compound; symmetry; functional; remark; ΔE_f [eV atom⁻¹]
Mg2GeO4; I-42d; PBEsol; -; -2.38
Ti3TaNb2GeSi2; Imm2; HSE06; doubtful: it includes the strain energy of another functional's geometry; -0.71
NiPd3; Cmmm; PET-OMat-S (machine-learned potential); -; 0.03
InGaNSb; P3m1; PBEsol; -; 0.03
CoGaAl2; Cmcm; HSE06; -; -0.19
MgInF5; Immm; AM05; doubtful: it includes the strain energy of another functional's geometry; -2.79
HfTi2SSe5; P3m1; r2SCAN+rVV10; -; -1.42
ScPd6Si2; P-62m; r2SCAN-L; -; -0.54
Ni2AgSn; F-43m; LDA; doubtful: it includes the strain energy of another functional's geometry; 0.08
MgHg3S4; C2/m; r²SCAN; -; -0.46
Fe2AgMg3; P4/mmm; optPBE-vdW; -; 0.11
Ir7Co; Fm-3m; SevenNet-l3i5 (machine-learned potential); -; -0.02
YbScRh2Te2; P-4m2; PET-OMat-S (machine-learned potential); -; -1.06
InSiTe3; P-31m; SevenNet-l3i5+D3(BJ) (machine-learned potential); -; -0.20
Ti2IrAl3; Cmmm; r²SCAN; -; -0.67
MgIn2HfO6; R-3; LDA; doubtful: it includes the strain energy of another functional's geometry; -2.61
Ba2GaSe4; P21/c; PET-OMat-S (machine-learned potential); -; -1.43
In4N2PAs; Cm; MS-B86bl; doubtful: it includes the strain energy of another functional's geometry; 0.21
ReMoS2Se2; R3m; r2SCAN+D3(BJ); -; -0.57
Ag4HF3; Pm-3m; r²SCAN; -; -0.73
Sr4Hf3RuO12; P4/mmm; BEEF-vdW; doubtful: it includes the strain energy of another functional's geometry; -3.03
ordered Cd0.25Hg0.25Zn0.5Te0.5Se0.5; P1; MACE-MPA-0 (machine-learned potential); -; -0.48
Y3P2Bi; P-3m1; HSE06; doubtful: it includes the strain energy of another functional's geometry; -1.58
NbPd2Al; P4/mmm; rSCAN; -; -0.63